GaAl3B2As6 (P3m1), silicon incorporated on the arsenic sublattice (Si_As) (site 3 of 6), 1 in 24 by DFT (r2SCAN) (remark: doubtful: the moment doesn't fit the electron count, so bands are partly filled on this k-mesh) -> total magnetization of the cell 0.540 μB, maximum site-projected spin moment 0.095 μB
intermetallic RuCo4Cu4 (I4/mmm) by PET-OMat-S (machine-learned potential) -> ΔE_f 0.2 eV/atom
intermetallic Pt8Cu (I4/mmm), neutral copper on the platinum site (Cu_Pt) (next to 2 Cu and 10 Pt), 27-atom cell, Pt-rich by DFT-PBEsol -> defect formation enthalpy ΔH_f 0.1 eV
Cu2CdSiS4 (I-42m), (100) surface, 5.4 Å film by DFT (r2SCAN) -> electron affinity (EA) 4.6 eV
Sn2PtSe6 (P-31m), sheet, 1 layer by vdW-DF2 -> computed electronic band gap 1.4 eV
Hf4Mn2Fe5Co (C2/m) by DFT (r2SCAN) -> D(E) averaged from about 0.4 eV below to about 0.4 eV above E_F 0.474 states/eV per atom, electron spin polarization in an energy window around E_F 4.94 %, maximum site-projected spin moment 2.888 μB
NaSrLaBr6 (sodium strontium lanthanum bromide) (P3), neutral interstitial sodium (Na_i), 27-atom cell by DD-RSH-CAM -> computed largest energy gap near the Fermi level 5.161 eV, total magnetization of the cell 1 μB, maximum site-projected spin moment 0.204 μB
Sn4S6SeTe (P3m1), neutral sulfur vacancy (V_S) (site 5 of 6), 36-atom cell by HSE06+D3(BJ) -> D(E) averaged from about 0.4 eV below to about 0.4 eV above E_F 0.114 states/eV per atom
CsCuF3 (I4/mcm) by WC -> D(E) averaged from about 0.4 eV below to about 0.4 eV above E_F 0.217 states/eV per atom
Y3As2Bi (P-3m1), (10-10) surface, 14.3 Å film by hybrid DFT (HSE06) -> computed electronic band gap 0.0 eV
Mg2BiPO6 (Cmcm), selenium incorporated on the oxygen sublattice (Se_O) (4-fold site), 1 in 24 by SevenNet-0 (machine-learned potential) -> substitutional energy 4.3 eV
Hf2SnSe6 (hafnium tin selenide), neutral hafnium on the tin site (Hf_Sn) in a sheet, 36-atom cell, from the pure elements by hybrid DFT (HSE06) -> defect formation enthalpy ΔH_f -3.9 eV
Sc2CS (P6_3/mmc) by DFT-PBEsol -> D(E) averaged from about 0.2 eV below to about 0.2 eV above E_F 0.078 states/eV per atom
ScInSe2 (scandium indium selenide) (R-3m) by r²SCANh+SOC -> computed electronic band gap 0.7 eV
VTaO4 (vanadium tantalum oxide) (P2/c), neutral vanadium vacancy (Vac_V), 24-atom cell by DFT (r2SCAN) -> total magnetization of the cell 3 μB, maximum site-projected spin moment 0.892 μB
RbAgZnSe2 (rubidium silver zinc selenide) (C2/m), lead incorporated on the silver sublattice (Pb_Ag), 1 in 6 by SOGGA11 (remark: doubtful: it includes the strain energy of another functional's geometry) -> substitutional energy 1.0 eV